Simulation summary

| compound | space group | case | functional | remark | result |
|---|---|---|---|---|---|
| rhombohedral indium monoselenide | - | point defect Co_i | HSE06 | a lower state may be missing; a charge may not be stable; a further charge may be stable; this method missed its lab check | highest stable charge state 2 e |
| uncovered Ru(0001) substrate | - | one impact of a neutral 5 eV H atom, impacting along the normal, in-plane distances 0.77 Å from the uppermost Ru and 1.30 Å from an Ru 2.0 Å below the top, at 0 K, when the force on the projectile peaks | PBEsol on r2SCAN geometries | not checked against measurements; one trajectory, not a mean; leaves out the loss to the electrons, which may be larger | potential energy referenced to the undisturbed surface and a distant projectile 2.00 eV |
| a-InZnO (In:Zn = 1:1) | - | In atom (bonded to 6 O; 3.31 Å from the defect) at interstitial H (charge -1; as a hydroxyl; nearest metals Zn at 2.3 Å, Zn at 2.5 Å, In at 2.8 Å, Zn at 3.3 Å and In at 3.3 Å) | LAK on r2SCAN geometries | such values missed their lab check, which had only other elements; a learned potential made the glass; it may ionize in a larger cell; metals trap two of the electrons, and in HSE06 such forms are almost never as stable as charge +1 | quadrupole coupling constant C_Q of ¹¹⁵In -83 MHz |
| amorphous multicomponent oxide with In, Ga and Zn cations in a mole ratio of 2:1:3 | - | O atom (neighbours Ga at 1.81 Å (which has 3 O), Ga at 1.88 Å (5 O), In at 2.12 Å (5 O); 2.1 Å from the defect) at an O vacancy with one H 3.6 Å away (charge -1; as H on metal; the missing O was bonded to 1 In, 2 Ga and 1 Zn; the metals nearest to the vacant site are Ga at 1.3 Å, In at 1.7 Å, Zn at 2.7 Å, Ga at 3.1 Å and Zn at 3.3 Å) | LAK on r2SCAN geometries | such values missed their lab check; a learned potential made the glass; metals trap two of the electrons, and in HSE06 such forms are almost never as stable as charge +1 | electric quadrupole coupling constant C_Q of the O-17 nucleus 4.77 MHz; quadrupolar asymmetry 0.26 |
| OH-terminated amorphous Ta2O5 (4.7 OH/nm²) | - | reaction O-H* + O-AlMeCl* → (O)2AlCl* + CH4 (later ligand exchange; following O-H* + AlMe2Cl → O-AlMeCl* + CH4; the grafted Al is bonded to one O and two OH of the surface), 1.27 nm² simulation cell | HSE06-D3(BJ)//r2SCAN+rVV10 | not checked against measurements; one patch of a glass that a learned potential made | energy of reaction to the separated products -0.20 eV; reaction energy to separated products at the most favorable site found -0.42 eV; surface reaction energy excluding product desorption -0.44 eV; desorption energy of the gas-phase product 0.24 eV |
| wurtzite GaN | P63mc | Ru on Ga's site, charge 0, spin 1/2, about Cs symmetry, nucleus: Ga with 4 N at 1.94 to 1.95 Å, 3.24 Å from the atom with the most spin, mean of 2 alike | PBEsol on HSE06 geometries | the isotropic part lacks core polarization | Fermi contact term for ⁶⁹Ga 76.0 MHz; ⁶⁹Ga anisotropic hyperfine parameter b (A∥ = a + 2b) 2.19 MHz |
| ruthenium monosilicide | Pm-3m | point defect Mn_Ru | r2SCAN | not checked against measurements | solution energy of Mn relative to bulk Mn and bulk Ru 0.73 eV |
| hydroxylated α-Al2O3(0001), with 15.3 bridging OH per nm² | - | band of the Al-O stretch of OH bonded to two Al (one mode per cell) at the reacting site after the step O-H* + SiCl4 → O-SiCl3* + HCl, 1.4 nm² cell | PBEsol | not checked against measurements; the product may have lower forms; less sure, as it couples to atoms that were held; rough, from few k-points | IIR per cell (in-plane, x + y) 100 km/mol |
| Cu2O(111) (clean surface) | - | C atom (in C4H10AlO; bonded to 3 H and C, and to Cu of the surface) of reacted AlMe2(OiPr) (split into C4H10AlO (on Cu and O) and CH3 (on O)), at a coverage of 0.81/nm² | HSE06 ΔSCF on r2SCAN+rVV10 geometries | not checked against measurements; another termination may be more stable; the surface is metastable, as it has a lower form; includes a rearrangement of the slab; other products may be lower | chemical shift of the C 1s binding energy against C with 3 H and one C as neighbours in the free AlMe2(OiPr) molecule 0.22 eV |
| isolated Pt_ad on Ag(111) (biaxial tension, ε = 1.5%) | - | - | r2SCAN+rVV10 | - | minimum adatom–Ag distance at the TS of the lowest-barrier hop 2.57 angstrom; transition-state height above the clean surface's topmost atom, for the lowest-barrier hop 1.85 angstrom; Bader charge at the transition state of the lowest-barrier hop -0.45 e; adatom local spin magnetic moment, magnitude, by Hirshfeld analysis at the saddle of the minimum-barrier hop 0.00 μ_B |
| fluorinated monoclinic HfO2(-111) with a surface F density of 18.3 × 10¹⁴ cm⁻² | - | surface Hf atom (bonded to 4 F and 4 O; 2.3 Å below the adsorbate-free surface's top heavy atom) beside intact adsorbed N2H4, at a coverage of 0.76/nm² | PBEsol ΔSCF on r2SCAN+rVV10 geometries | its lab check passed, but had no case like this; the surface is metastable, as it has a lower form; its calibration, in a metal, may not carry over; a bond of the surface opens; less sure for a transition metal in a compound | Hf 4f7/2 core-level binding energy (CLBE, from the surface's pre-adsorption vacuum level, aligned to one measured peak) 24.19 eV |
| Cl_i point defect near the interface of a-SiO2 on a-InGaZnO4 | - | distance to interface 2 = 0.1 Å, in a-InGaZnO4, CN(O) = 1 at q = +1, CN(In) = 1 and CN(Si) = 1 at q = -1 | HISS | one site in one model; a metastable level in HSE06; the same calculation in HSE06 missed its lab check | +1/0 trap level above the valence band edge of amorphous InGaZnO4 2.48 eV; 0/-1 trap level above the valence band edge of amorphous InGaZnO4 1.33 eV |
| Al3Cu2 | P-3m1 | unsupported (10-10) film with a thickness of 1.84 nm, made, 16 atomic layers, Al-terminated on both sides, T = 300 K, transport along [0001] | PBEsol on rescaled r2SCAN geometries | not checked against measurements | Sharvin conductance per width GSh/W at a Fermi-level offset of -0.2 eV 9.24 G₀/nm; Sharvin conductance per width GSh/W at a Fermi-level offset of -0.1 eV 9.44 G₀/nm; Sharvin conductance per width GSh/W at a Fermi-level offset of +0.1 eV 8.63 G₀/nm; Sharvin conductance per width GSh/W at a Fermi-level offset of +0.2 eV 8.08 G₀/nm |
| bare Mo(100) | - | recoil ejection of Mo from the surface, kick along the outward normal to the Mo atom, which has 9 Mo-Mo bonds to the surface and is outermost, 0.79 nm² cell at 0 K | r2SCAN molecular dynamics | this method missed its lab check on differences between elements' cohesive energies | recoil energy threshold 6.59 eV; threshold recoil energy / frozen-atom removal energy 1.03 |
| single-atom Al adsorbate on the Se face of unsupported Janus 2H WSSe monolayer | - | - | HSE06 | such sites, shapes and spins missed their lab check | spin magnetic moment per supercell, charge state +1 0.0 μ_B; nearest-neighbor Al–Se distance in charge state +1 2.76 angstrom; height of the Al atom above the outermost atomic plane (q = +1) 2.00 angstrom; Al Bader charge, charge state +1 0.88 e; spin magnetic moment per supercell, charge state 0 1 μ_B; nearest-neighbor Al–Se distance in charge state 0 2.73 angstrom |
| CHCCH(CH)O adsorbate on Ir(100) | - | - | rev-vdW-DF2 | this method missed its lab check | formation energy taking CH4(g), H2O(g) and H2(g) as reference states 3.90 eV |